First-principles data

With r2SCAN+rVV10 on rescaled rev-vdW-DF2 geometries, we obtain for O out-diffusion at the Ru(0001) surface (10.5 O/nm² adlayer (6 per cell), initial state: weakest-bound atom at its most stable site up to 2.15 Å deep, final state: at its most stable surface site, others adsorbed throughout) (remark: not checked against measurements) an overall barrier (without zero-point energy) of 1.47 eV. With rev-vdW-DF2, we obtain for the band of the C-C stretch of CH bonded to two C and Zr (the lower in wavenumber of 2 such; one mode per cell) at the reacting site after the step O-SiMe3* + ZrCp(NMe2)3 → O-Zr(C5H5)(NMe2)2* + SiMe3(NMe2) (earlier: SiMe3(NMe2) binds at O-H and loses NMe2 as HNMe2) on OH-terminated α-cristobalite SiO<sub>2</sub>(101) with 4.9 single Si-OH groups per nm² (supercell cross-section 1.6 nm²) (remark: not checked against measurements; the product may have lower forms) an infrared intensity (per cell, field normal to the surface) of 0.6 km/mol. Calculations on the etch step (*N)2SiF2 + HF(g) → (*N)SiF3 + *NH (HF breaking the Si-N back bond; once the site has reacted with 1 HF) on amorphous Si<sub>3</sub>N<sub>4</sub> surface terminated with 4.3 NH<sub>2</sub> and 4.3 NH per nm² (at the Si atom initially bonded to two F (1.59, 1.60 Å) and two N (1.72, 1.73 Å), 1.72 Å bond cleaved, 1.16 nm² surface cell) with r2SCAN+rVV10 (remark: not checked against measurements; one patch of a glass that a learned potential made; one site of one small amorphous model; the surface is metastable, as it has a lower form) yield an adsorption energy before reaction (negative if bound) of -0.83 eV and a reaction energy (from the separated reactants to the product, at the best site found) of -1.49 eV. Calculations on gaseous TiH(vinyl)3 (name: hydridotrivinyltitanium) with ωB97M-V without VV10//ωB97X-D3(BJ) yield a dipole moment of 0.27 D. Calculations on Be-doped polar orthorhombic ZrO<sub>2</sub> (Pca2₁) with Be on 3.12% of cation sites and charge-compensating vacancies on 1.56% of O sites ((111) epitaxial film, biaxial strain of -2%, alloy modelled by one Zr<sub>31</sub>BeO<sub>63</sub> SQS, spatially uniform switching by oxygen transit through the metal planes, via Pbcm) with r2SCAN+rVV10 (remark: not checked against measurements) yield a switching barrier of 113.4 meV per formula unit, an energy of the reversed state relative to the start, with the dopants left in place of 8.6 meV per formula unit, a spontaneous polarization (half the charge switched along c) of 70.8 μC/cm² and a spontaneous polarization (normal to the film) of 42.4 μC/cm². With LAK on r2SCAN geometries, we obtain for an In atom (bonded to 6 O; to 5 O without the defect; 3.59 Å from the defect) at an O vacancy holding one H (charge +1; as H on metal; the missing O was bonded to 4 In; nearest metals In at 1.9 Å, In at 2.3 Å, In at 2.6 Å, In at 2.8 Å and In at 3.3 Å) in non-crystalline In-Ga oxide of metal composition In:Ga = 3:1 (remark: such values missed their lab check, which had only other elements; a learned potential made the glass) a quadrupole coupling C_Q of ¹¹⁵In of 234 MHz. With r2SCAN with a full core hole, we obtain for an O atom (neighbours Ga at 1.90 Å (which has 5 O), Zn at 1.91 Å (5 O), Zn at 1.92 Å (4 O)) in amorphous indium gallium zinc oxide with an atomic ratio of In:Ga:Zn = 2:1:3 (quenched, defect-free, sample ID 2, 1 eV broadening applied, energy calibrant: measured ZnO peak) (remark: such values missed their lab check; a learned potential made the glass) an onset of the O K-edge absorption (where the cross-section reaches 0.25 Mb) of 531.90 eV, a centroid of the O K-edge absorption (over 528 to 548 eV) of 538.97 eV, a peak energy of the O K-edge absorption (1st of 2 peaks) of 534.1 eV and a peak energy of the O K-edge absorption (2nd of 2 peaks) of 539.7 eV. With r2SCAN + T-matrix, we obtain for niobium substituting for aluminum (Nb<sub>Al</sub>) in alpha-aluminum(III) oxide (R-3c, #167) (-1 charge state with 3 unpaired e⁻) (remark: not checked against measurements; the defect's scattering is probably a little low; a charged defect's resonance can depend on the cell's size; leaves out scattering by the defect's spin or reorientation) a lowest resonant phonon-scattering frequency (sharp or broad, from the scattering phase shifts) of 4.8 THz.